Calculated properties

Calculations on F-43m 3C-SiC with Te impurities filling 3.12% of the Si sites (N_Te = 1.5×10²¹ cm⁻³) (periodic array of neutral dopants, at the undoped r2SCAN lattice, site symmetry -43m, no spin-orbit coupling) with TASK on r2SCAN geometries (remark: the same calculation in HSE06 missed its lab check; another form is close in energy, and other methods may prefer it) yield an εF − εv of 2.803 eV, an electron effective mass from the plasma frequency of 0.401 m₀ and a Drude plasma frequency of 3.22 eV.
With ωB97M-V//ωB97X-D3(BJ), we obtain for gaseous Co(C2H5)I(CO)2(NO) (remark: spin-contaminated) a multiplicity of the most stable spin state of 1.
With LDA, we obtain for a bilayer of α-In2Se3-type Ga2Se3 (fourfold side down) sliding from AbBcA BcCaB to AbBcA CaAbC stacking (sites lettered from the bottom, anions in capitals) (remark: not checked against measurements; rough, as the gap is nearly or fully closed; a change to the β form may be easier than sliding) a sliding barrier (out of AbBcA BcCaB stacking) of 22.00 meV per unit cell, a sliding barrier per area (out of AbBcA BcCaB stacking) of 1.821 meV/Å² and a sliding barrier (out of AbBcA CaAbC stacking) of 13.03 meV per unit cell.
With r²SCAN, we obtain for the 10 O atoms (those within 4 Å of the defect) at an O vacancy (charge 0; the missing O was bonded to 1 Ga and 2 Zn; nearest metals Zn at 1.7 Å, Ga at 1.9 Å, Zn at 2.5 Å, Zn at 3.3 Å and Ga at 3.8 Å) in amorphous InGaZnO4 of low density (5.53 g/cm³) (remark: not checked against measurements; a learned potential made the glass; it may ionize in a larger cell) a mean initial-state ΔEB(O 1s) relative to the same atoms with no defect of -0.05 eV.
Calculations on the reaction RuO(dmbd)* → RuO* + dmbd* on Ru(10-11) (dmbd: 2,3-dimethylbutadiene) with harmonic transition-state theory on optB88-vdW//rev-vdW-DF2 (remark: the same calculation in rev-vdW-DF2 missed its lab check on barriers; the barrier may be far too high, as the path may not begin at the reactant's lowest pose; an earlier saddle may be higher; only an estimate, as no saddle converged) yield a log10 of the forward rate constant in s⁻¹ at 200 °C of -1.5, a log10 of the forward rate constant in s⁻¹ at 300 °C of 1.1, a log10 of the forward rate constant in s⁻¹ at 400 °C of 2.8 and a log10 of the reverse rate coefficient in s⁻¹ per surface site at 300 °C, for unit coverages of the reacting species of 0.1.
With rev-vdW-DF2, we obtain for the surface reaction AlH(CH3)2(a) → AlH(CH3)(a) + CH3(a) on Al-terminated RuAl(100) with Ru preadsorbed at 22.3 atoms nm⁻² (1.07 nm² cell) (remark: this method missed its lab check on clean surfaces' barriers; a bond is so stretched that an adsorbate may be little more than its pieces; the program warned about an electronic state; an adsorbed state may be short-lived; it may split as it lands; the barrier may be far too high, as the path may not begin at the reactant's lowest pose; the layer is metastable; further bonds break past the saddle) a forward barrier Ea,fwd, referenced to the adsorbed reactant of 0.34 eV.
With r2SCAN+rVV10, we obtain for the reaction N-H* + Hf(NMe2)4 → N-Hf(NMe2)3* + HNMe2 (Hf(NMe2)4 = tetrakis(dimethylamido)hafnium) at a full inhibitor layer of 1,2,4-triazole (bound by triazole + NH2* → C2H2N3* + NH3; 3.4 per nm²), less one molecule per cell, on amorphous Si3N4 with 4.3 NH2 and 4.3 NH per nm² (1.16 nm² cell) (remark: one patch of a glass that a learned potential made; the slab has a lower form) a shortest reacting H–N distance at the TS (of 4) of 1.02 angstrom, a TS H–N distance (reacting, longest of 4) of 3.34 angstrom, a TS Hf···N distance, shorter reacting contact of 2.21 angstrom and a TS Hf···N distance, longer reacting contact of 2.77 angstrom.
Calculations on substitutional Cl_O in the a-Al2O3-based stack between W(110) electrodes, O excess 6.2 nm⁻² (1.8 Å from the electrode's outer plane at interface 1, at a site bonded to 1 Al + 3 W, 8.8×10¹³ per cm²) with LAK (remark: one site in one model; the defect moves or rebonds away from this site; includes a wider rearrangement of the stack; not checked against measurements) yield a formation energy with EF at the electrode Fermi level, relative to Cl2 and O2 molecules of 3.83 eV.